crystal; case; theory; remark; WF [eV]
WVSe4; sheet; PBEsol; -; 5.41
ZrSnSe₄; isolated sheet, +0.8% in-plane biaxial strain; r²SCAN; -; 6.10
TaS₂; isolated sheet; LDA; -; 5.25
SnSeTe; sheet; rVV10; doubtful; 5.60
ZrVP₂Cl₂; isolated sheet; AM05; doubtful; 4.88
VCrBr₆; isolated sheet, cell parameters taken from VCrCl₆; HSE06; doubtful: this k-mesh is coarse for a metal; 6.07
V₂S₃Se; isolated sheet; AM05; doubtful; 5.74
TaWTe4; sheet; r²SCAN; -; 4.99
NbSSe; isolated sheet; PBE; doubtful; 5.98
WMoReS6; sheet, -1.2% uniaxial strain in its plane, at right angles to a shortest lattice vector; r²SCAN; -; 4.26
HfNbSe₄; isolated sheet, cell parameters taken from HfVSe₄; r²SCAN; -; 5.09
ZrSeTe; sheet, on the lattice of TiSeTe; LDA; doubtful; 4.89
VTe₂; isolated sheet; r²SCAN; -; 5.01
TiSe₂; isolated sheet; PBE; -; 5.33
HfSnSSe₃; isolated sheet, cell parameters taken from HfTiSSe₃; PBE; doubtful; 5.50
FeCl₂; isolated sheet; PBE; -; 5.46